DFT results

r2SCAN+SOC run on (11-20) Cd2RaP2 surface in P-3m1, 4.4 Å thick film (remark: doubtful: it includes the strain energy of another functional's geometry) finished: surface energy per unit area = 0.6 J/m²
DD-r2SCANH run on V2MnBaLi2O8 in P-3, neutral interstitial Li (Li_i), cell size N_atoms = 42 finished: calculated widest band gap in the vicinity of the Fermi level = 3.165 eV, calculated highest occupied to lowest unoccupied eigenvalue gap = 3.165 eV, net spin magnetic moment per cell = 16 Bohr magnetons, maximum atom-resolved spin moment = 4.435 Bohr magnetons
r²SCAN run on CoFeSc4Si2Ge2 in Cm finished: E_f = -0.8 eV atom⁻¹
HSE06 run on V2MgO2F6 in C2 finished: calculated highest occupied to lowest unoccupied eigenvalue gap = 3.127 eV, maximum atom-resolved spin moment = 0.847 Bohr magnetons
r²SCAN run on FeCo4Pd5PtCu in Pm (remark: doubtful: the k-mesh, or the interpolation on it, may be too coarse) finished: unit-cell edge length a = 5.440 angstrom, b = 2.713 angstrom
PBEsol run on (0001) Ni3Mn surface in R-3m, 16.2 Å thick film finished: work function φ = 5.0 eV
SevenNet-l3i5 (machine-learned potential) run on TaCsAs2O8 in C2/m finished: ω_max(Γ) of the simulation cell = 955.3 cm^-1
HSEsol run on (010) FeMnS3 surface in P21/m, 8.1 Å thick film (remark: doubtful: this k-mesh is coarse for a metal) finished: work function φ = 5.6 eV
HSE06 run on Pb5STe4 in R-3m finished: E_f = -0.5 eV atom⁻¹
r²SCAN run on BaLa2Co in R-3m, (11-20) surface, 8.1 Å film finished: nearest-neighbor distance averaged over all atoms = 3.011 angstrom, slab thickness between the outermost nuclei = 7.343 angstrom, closest atom–atom distance = 2.575 angstrom
HISS run on KGaPo2 in I4/mcm, (101) surface, 8.2 Å film (remark: doubtful: it includes the strain energy of another functional's geometry) finished: surface energy per unit area = 0.3 J/m²
HISS run on MgCd2STe2 in Imm2, (010) surface, 6.6 Å film finished: conduction band minimum below the vacuum level = 3.5 eV
PBEsol run on WV15 in Cmmm, neutral vacant vanadium site (Va_V) (site 1 of 7), cell size N_atoms = 32 finished: D(E) averaged from about 0.4 eV below to about 0.4 eV above EF = 1.524 states/eV per atom
HSE06 run on Bi2Sr2O2Te3 in C2/m finished: calculated widest band gap in the vicinity of the Fermi level = 1.338 eV, calculated highest occupied to lowest unoccupied eigenvalue gap = 1.338 eV
HSE12s run on Ir2RuW3 in P4/mmm finished: calculated electronic band gap = 0.0 eV
r²SCAN run on Co3Ti, (0001) surface slab, thickness of about 8 Å, with substitution of the outermost Ti by Ta finished: net spin moment = 0.7 μB/atom
SevenNet-l3i5 (machine-learned potential) run on Ga2CoMn in I4/mmm, neutral vacant Mn site (VMn), vs. pure elements, 32 atoms/cell (remark: doubtful: it relaxed to a cell whose proportions differ from the given one's by over 8%) finished: formation energy = -0.5 eV
HSE06 run on ZnHgCd4S6 in P3m1, neutral Li interstitial (Li_i), vs. pure elements, 36 atoms/cell (remark: doubtful: it includes the strain energy of another functional's geometry) finished: formation energy = -0.1 eV
PBEsol run on SrKBr3 in R-3 finished: bulk elastic modulus = 15 GPa
HSE12s run on (100) Fe4HfGe2 surface in P42/mnm, 3.5 Å thick film (remark: doubtful: it includes the strain energy of another functional's geometry) finished: surface energy per unit area = 1.6 J/m²
PBEsol run on Pd12Ti3Zr in P4/mmm, neutral vacant Pd site (VPd) (site 4 of 5), cell size N_atoms = 32 (remark: doubtful: the average over energy may be far from the value at the Fermi level itself, and can even change the other way) finished: D(E) averaged from about 0.4 eV below to about 0.4 eV above EF = 0.807 states/eV per atom
PBEsol run on (10-10) Mo2VCsO8 surface in P-3m1, 14.7 Å thick film finished: conduction band minimum below the vacuum level = 4.1 eV
r²SCAN run on Co2FeMn in P4/mmm finished: D(E) averaged from about 0.4 eV below to about 0.4 eV above EF = 0.506 states/eV per atom, spin polarization around the Fermi energy = 20.94 %, maximum atom-resolved spin moment = 3.170 Bohr magnetons
vdW-DF-C09 run on Zn5CuIr2 in I4/mmm, neutral Ir-on-Cu antisite defect (IrCu), cell size N_atoms = 32 finished: D(E) averaged from about 0.4 eV below to about 0.4 eV above EF = 0.337 states/eV per atom